Computed values

[r²SCAN with HSE06 band edges] Ba₃CdTa₂O₉ (barium cadmium tantalate) [P-3m1], v_Ta defect, in the growth that favours it most: energy of formation for net charge -5 with the electron chemical potential at the VBM = 15.56 eV
[DFT (r2SCAN)] Cs2AcPuO6 [Fm-3m], neutral Ac vacancy, Ac-rich: formation energy = 11.4 eV
[r²SCAN with HSE06 band edges] TaON (tantalum oxynitride) [C2/m], Co_Ta defect, site 4i at 0.19 0 0.8, in the growth that favours it most: energy of formation for net charge -4 with the electron chemical potential at the VBM = 13.95 eV
[hybrid DFT (HSE06)] MoSeS (molybdenum sulfide selenide) [P-6m2], S_Mo defect, site 1d at 1/3 2/3 0.5: E(+/0) - E_VBM = 0.33 eV, E_CBM - E(+/0) = 0.66 eV, E(0/-) - E_VBM = 0.97 eV, E_CBM - E(0/-) = 0.02 eV
[r²SCAN+rVV10] Co₂RhTa₄Se₁₂ [C2/m]: calculated E_g (1L) = 0.00 eV
[r²SCAN+rVV10] Cs₂TaCl₆(111) surface [Fm-3m], outermost layer Cs, subsurface 3 Cl: outward shift δz of outer Cs atoms with respect to mid-slab = -0.09 Å
[DFT (r2SCAN)] L12 YPt₃(100) surface, outermost layer YPt, subsurface 2 Pt and, on the other side, outermost layer 2 Pt, subsurface YPt: surface energy averaged over both terminations = 1.94 J m-2, mean tensile surface stress averaged over in-plane directions = 2.1 N/m
[DFT (r2SCAN)] Y9Al3O2 [P-3m1], (10-10) surface, ending in half a plane of Y over YAlO, 2 Y and YAl: work function φ = 3.2 eV
[DFT (r2SCAN)] monoclinic lanthanum niobate(110) surface, outermost layer La, subsurface O: outward shift δz of outer La atoms with respect to mid-slab = -0.26 Å
[r²SCAN with HSE06 band edges] Bi₄Ta₂O₁₁ [P-1], Ta_Bi defect, site 2i at 0.25 0.87 0.02 (remark: further charges may be stable): E(2+/+) - E_VBM = 3.02 eV, E_CBM - E(2+/+) = 1.04 eV
[r²SCAN with HSE06 band edges] In₂AlN₃ [Cmc2₁], v_Al defect (remark: further charges may be stable): E(3+/2+) - E_VBM = 1.11 eV, E_CBM - E(3+/2+) = 0.95 eV, E(2+/+) - E_VBM = 1.50 eV, E_CBM - E(2+/+) = 0.56 eV, E(+/-) - E_VBM = 1.97 eV, E_CBM - E(+/-) = 0.09 eV
[DFT (r2SCAN)] KBe₂B₃O₇(001) surface [C2/c], outermost layer O, subsurface Be, from the bulk band edges: E_vac − E_VBM = 7.1 eV
[DD-RSH-CAM] Zr2WO4(PO4)2 [Pbcn], interstitial H: E(+/-) - E_VBM = 5.81 eV, E_CBM - E(+/-) = 1.77 eV
[r²SCAN+rVV10 with HSE06 band edges] MgBeSn2As4 [I-4], interstitial H: E(+/-) - E_VBM = 0.87 eV, E_CBM - E(+/-) = 0.40 eV
[DFT (r2SCAN)] MgNb₃O₈(40-1) surface [Cm], outermost layer 1.5 O (out of 2 O), subsurface Nb, from the bulk band edges: E_vac − E_VBM = 3.9 eV
[DFT (r2SCAN)] Mg₂RhZn(110) surface [Cmcm], outermost layer Mg, subsurface Rh: work function φ = 3.5 eV